Calculated properties

| Crystal | Symmetry | System | Theory | Remark | Result |
|---|---|---|---|---|---|
| V₂Fe₂Co | Cmcm | - | r2SCAN with spin–orbit coupling | - | magnetocrystalline anisotropy constant 0.21 MJ/m³; magnetocrystalline anisotropy energy 0.016 meV per magnetic atom; μ₀H_K 0.63 T; magnetic hardness parameter κ 0.61; theoretical (BH)_max 143 kJ/m³ |
| MgBe₂S₃ | Cc | native Mg interstitial (Mgᵢ), optimal growth conditions for forming the defect | r2SCAN with HSE06 band edges | further charges may be stable | formation energy E_f of the defect with charge +2 for a Fermi level at the top of the valence band -2.01 eV; formation energy E_f of the defect with charge +1 for a Fermi level at the top of the valence band 1.12 eV; formation energy E_f of the defect with charge 0 for a Fermi level at the top of the valence band 4.27 eV |